r2SCAN meta-GGA run on tetragonal (P42/nmc) ZrO2 with N on 3.12% of the anion sites and F on 3.12% of the anion sites, no applied stress or strain, modeled with a Zr32O60N2F2 cell (remark: not checked against measurements) finished: tr(ε∞)/3 = 5.10
ωB97M-V//r2SCAN+rVV10 run on ScF3(100) at its fivefold site, reaction Sc* + 3 F* + CH3OH(g) → Sc vacancy + ScF2(OCH3)(g) + HF(g) at a top Sc atom (originally bonded to 5 F), 1.62 nm² slab cell (remark: r2SCAN+rVV10 missed its lab check on which materials etch; the vacancy's form may be peculiar to r2SCAN+rVV10) finished: net reaction energy per atom removed = 5.93 eV
binary-encounter-Bethe (BEB) theory on Hartree-Fock orbitals with an ωB97M-V threshold run on gaseous ZnEt2(NH3), name: amminediethylzinc (remark: not checked against measurements) finished: total ionisation cross section σ_ion for 70 eV electrons = 17.7 Å², total ionisation cross section σ_ion for 100 eV electrons = 17.3 Å², total ionisation cross section σ_ion for 200 eV electrons = 14.0 Å², total ionisation cross section σ_ion for 500 eV electrons = 8.51 Å², total ionisation cross section σ_ion for 1000 eV electrons = 5.27 Å²
r2SCAN with spin–orbit coupling + Boltzmann transport with a constant mean free path run on Ir3 Mg1 Si7 (space group R-3c, #167), r2SCAN-relaxed structure (remark: not checked against measurements) finished: orbital magnetoresistance with the field perpendicular to the current (three-axis average, field × mean free path = 100 T nm) = 1.4 %, orbital magnetoresistance with the field perpendicular to the current (three-axis average, field × mean free path = 1000 T nm) = 28 %, orbital Δρ∥/ρ0 averaged over three axes at Bℓ = 100 T·nm = 0.64 %, orbital Δρ∥/ρ0 averaged over three axes at Bℓ = 1000 T·nm = 12 %